DFT results

r2SCAN+rVV10 gives La8SiTe4S3 (R-3m) a volume per atom of 30.0 Å^3/atom.
r2SCAN predicts that Ni11Ge2BTe3 (Amm2) has a volume per atom of 15.1 Å^3/atom.